Formula & System & Theory & Remark & Result \\
\hline
OH-terminated amorphous SiO$_2$ (4.1 OH nm⁻²) & band of the skeletal bend at Si bonded to C and three O (the higher in wavenumber of 2 such; one mode per cell) at the reacting site after the step O-H* + SiPh(OMe)3 → O-SiPh(OMe)2* + MeOH, simulation cell of 1.5 nm² & r²SCAN+rVV10 & not checked against measurements; one small patch, and a learned potential made the glass; the product may have lower forms; less sure, as it couples to atoms that were held & infrared intensity (per cell, field normal to the surface) 15 km/mol \\
(001) face of silicon (2×1 structure, rest of the surface covered with H) & band of the antisymmetric Si-H stretch of SiH3 bonded to Si (one mode per cell) at the reacting site after the step Si2H6(g) → SiH3* + SiH3* (at neighbouring atoms of two dimers in one row (bare Si and bare Ge)), simulation cell of 2.4 nm² & DFT-PBEsol & not checked against measurements; the product may have lower forms; rough, from few k-points & infrared intensity (per cell, summed over both in-plane directions) 130 km/mol \\
β-phase Si$_3$N$_4$ (0001) surface with areal densities of 6.0 NH$_2$/nm² and 6.0 NH/nm² & band of the wag of NH2 bonded to Hf and Si (mixed with the Si-N stretch of NH2 bonded to Hf and Si; the lower in wavenumber of 2 such; one mode per cell) at the reacting site after the step N-H* + Hf(OMe)4 → N-Hf(OMe)3* + MeOH, simulation cell of 1.5 nm² & DFT-PBEsol & not checked against measurements; the product may have lower forms & infrared intensity (per cell, field normal to the surface) 5.1 km/mol \\